{"compound": "2H-WSe2", "space_group": "P63/mmc, no. 194", "system": "Cl-on-Se substitution neighboring a Re-on-W substitution (ClSe–ReW)", "method": "HSE06 hybrid DFT", "(+2/+1) thermodynamic transition level above the valence band edge [eV]": 0.23, "(+2/+1) thermodynamic transition level below the conduction band edge [eV]": 1.22, "(+1/0) thermodynamic transition level above the valence band edge [eV]": 0.71, "(+1/0) thermodynamic transition level below the conduction band edge [eV]": 0.74}
{"compound": "wurtzite InP", "system": "P monovacancy (VP)", "method": "DD-RSH-CAM", "remark": "further charges may be stable", "(+3/+1) thermodynamic transition level above the valence band edge [eV]": 0.10, "(+3/+1) thermodynamic transition level below the conduction band edge [eV]": 1.44, "(+1/-1) thermodynamic transition level above the valence band edge [eV]": 1.07, "(+1/-1) thermodynamic transition level below the conduction band edge [eV]": 0.47}